Pb2SnS2Te (P-3m1) was studied in SCAN (remark: doubtful), where its electron effective mass m* equals 0.13 mₑ.
ordered Ba0.5Sr0.5ZnO2 (#31) was studied in DFT (LDA), where its electron effective mass m* equals 0.32 mₑ.
Mg2Zn3S2Te3 (Imm2) was studied in DFT (r2SCAN), where its electron effective mass m* equals 0.18 mₑ.
Within DFT (LDA), SrTl2O2 (#166) is found to have an electron effective mass m* of 0.23 mₑ.
Within DFT (r2SCAN), KRbLi2ZrTe4 (#3) is found to have an electron effective mass m* of 1.09 mₑ.
Ag3NbSe4 (P-43m) was studied in optB88-vdW, where its electron effective mass m* equals 1.20 mₑ.
Ba3TiSe5 (#140) was studied in EV93 (remark: doubtful), where its electron effective mass m* equals 2.46 mₑ.
In2AlPSb2 (I-4m2) was studied in PBEsol+D3, where its electron effective mass m* equals 0.04 mₑ.
Within HSE06+D3(BJ), YLuGa2Te6 (#8) is found to have an electron effective mass m* of 0.26 mₑ.
Cs2SI3ClBr2 (#42) was studied in DFT-PBEsol, where its electron effective mass m* equals 0.30 mₑ.
ordered In0.2Ga0.2Al0.6P (#160) was studied in AK13, where its electron effective mass m* equals 0.26 mₑ.
CdBe4S4Se (#119) was studied in DFT (r2SCAN) (remark: doubtful), where its electron effective mass m* equals 0.40 mₑ.
NaRhS2 (#164) was studied in DFT-PBEsol, where its electron effective mass m* equals 0.35 mₑ.
Within DFT (r2SCAN), LiCa2SbO (P4/mmm) is found to have an electron effective mass m* of 0.16 mₑ.
Within DFT-PBEsol, Sr2ZnS2F2 (#115) is found to have an electron effective mass m* of 0.33 mₑ.
Within DFT (r2SCAN), InSeO3F (#11) is found to have an electron effective mass m* of 0.58 mₑ.
Within optB88-vdW, Rb2PdF2Br2 (#25) is found to have an electron effective mass m* of 1.07 mₑ.
Ac2SH4 (R-3m) was studied in r2SCAN+SOC (remark: doubtful), where its electron effective mass m* equals 0.69 mₑ.
Within DFT (r2SCAN), ordered Cs0.5K1.5AuSb (#6) is found to have an electron effective mass m* of 0.37 mₑ.
Within DFT-PBEsol, SrSeF6 (#12) (remark: doubtful) is found to have an electron effective mass m* of 1.29 mₑ.
Within r2SCAN+D4, MgAl2Se4 (#121) is found to have an electron effective mass m* of 0.22 mₑ.
KIrTe2 (#164) was studied in optB88-vdW, where its electron effective mass m* equals 0.30 mₑ.
BaPbHf2O6 (#8) was studied in vdW-DF3-opt1, where its electron effective mass m* equals 0.55 mₑ.
K2TiTeO6 (#225) was studied in MGGAC, where its electron effective mass m* equals 0.45 mₑ.